a bilayer of GaSe-type Ga2SSe (Se-Ga-Ga-S from the bottom) on ZrS2 in AbC CaaC stacking (anion positions in capital letters, lowest plane first, strained to remove the lattice mismatch) was studied in rev-vdW-DF2 (remark: not checked against measurements; sensitive to the choice of valence shells), where its energy relative to AbC AbbA stacking equals 71.53 meV per unit cell and its interlayer spacing between the facing atomic planes equals 3.613 Å.
Within r²SCAN+rVV10, a bilayer of GaSe-type Ga2SeTe (Te-Ga-Ga-Se from the bottom) on ZrSe2 in AbC BccB stacking (anion positions in capital letters, lowest plane first, strained to remove the lattice mismatch) (remark: not checked against measurements; rough, as the gap is nearly or fully closed) is found to have an energy relative to AbC AbbA stacking of 13.23 meV per unit cell, an interlayer spacing between the facing atomic planes of 3.408 Å, an electrostatic potential step (vacuum above minus below) of -268.7 mV, an interlayer shear mode of rigid layers of 11.0 cm-1, an interlayer breathing mode of rigid layers of 26.4 cm-1 and an electron transfer from the lower layer to the upper of -2.19 ×10¹² cm⁻².